Simulation summary

intermetallic TiMo5 (C2/m) was studied in DFT-LDA, where its calculated band gap equals 0.00 eV.
intermetallic Sc2Pd4ZnGa (P4/mmm) was studied in MS0, where its calculated band gap equals 0.00 eV.
Within HSE06 hybrid DFT, monoclinic TiNi (+1.2% shear strain between [100] and [010]) is found to have a calculated band gap of 0.00 eV. Experiment gives unstrained TiNi (martensite, P21/m) a band gap of 0 eV (metallic, no gap).
Within PBEsol+SOC, intermetallic PdCo8 (I4/mmm) is found to have a calculated band gap of 0.00 eV.
copper mercury indium telluride (CuHgInTe3) (Cm) was studied in r2SCAN meta-GGA, where its calculated band gap equals 0.00 eV.
Within rev-vdW-DF2, AlSiTe (R-3m) (+4.5% shear strain between [1-100] and [0001]) (remark: doubtful: two programs disagree under rev-vdW-DF2) is found to have a calculated band gap of 0.72 eV.
Within HSE06 hybrid DFT, HgCdZnSe2Te (Cm) is found to have a calculated band gap of 0.35 eV.
Within HSE06+D3, alpha-mercury(II) sulfide (+0.75% shear strain between [0001] and [1-100]) is found to have a calculated band gap of 2.58 eV. As measured, unstrained HgS (cinnabar (alpha), P3121) has a band gap of 2.1 eV (direct).
Within optB88-vdW, intermetallic MgV2Rh3 (P4/mmm) is found to have a calculated band gap of 0.00 eV.
cesium potassium silver oxide (Cs3KAg4O4) (P1) was studied in HSE12s, where its calculated band gap equals 2.67 eV.
Within TASK, CrP (chromium(III) phosphide) (I4_1md) (on the lattice of VP) is found to have a calculated band gap of 0.00 eV.
Within HSE06 hybrid DFT, barium calcium bismuth oxide (BaCa4Bi2O2) (Pmm2) is found to have a calculated band gap of 0.91 eV.
Within CAM-B3LYP, vacancy-ordered double perovskite caesium hexachloroplumbate(IV) (on the lattice of Cs2GeCl6) is found to have a calculated band gap of 5.51 eV.
2H-CuAlO2 (P63/mmc) (+1% biaxial strain in the (11-20) plane) was studied in GLLB-SC, where its calculated band gap equals 3.21 eV.
Within r2SCAN+D3(BJ), InSe (indium(II) selenide) (C2/m) (-4.5% uniaxial strain along [001], other dimensions held) (remark: doubtful: it relaxed to a cell whose proportions differ from the given one's by over 8%) is found to have a calculated band gap of 1.16 eV. Experiment gives unstrained InSe (phase not stated) a band gap of 1.2 eV.
Within DFT (PBEsol), intermetallic Sc3Zr2TiCo6 (Cmmm) (+2.4% biaxial strain in the (001) plane, other dimensions held) is found to have a calculated band gap of 0.00 eV.
hafnium tin platinum selenide (Hf2SnPtSe8) (P2/m) (+2.4% uniaxial strain along [100], other dimensions held) was studied in HSE06+D3(BJ), where its calculated band gap equals 0.00 eV.
TaAu (P4/nmm) (2 + 2 superlattice) was studied in DFT-LDA, where its calculated band gap equals 0.00 eV.
Ni2Sc2GeSi (P-6m2) was studied in HSE06 hybrid DFT, where its calculated band gap equals 0.00 eV.
strontium calcium oxide (SrCa5O6) (C2/m) (-1.5% biaxial strain in the (001) plane, other dimensions held) was studied in HSE06 hybrid DFT, where its calculated band gap equals 5.17 eV.
Mg2ClI3 (Pm) was studied in CAM-B3LYP, where its calculated band gap equals 7.16 eV.
intermetallic FePdNi4 (F-43m) was studied in WC, where its calculated band gap equals 0.00 eV.
8H-ZnS (P63mc) (+1.6% biaxial strain in the (11-20) plane, other dimensions held) was studied in HSE06 hybrid DFT, where its calculated band gap equals 3.20 eV. Measurements on unstrained ZnS (8H, P63mc) find a band gap of 3.83 eV.
AlY2Sc (P4/mmm) was studied in HSE06 hybrid DFT, where its calculated band gap equals 0.00 eV.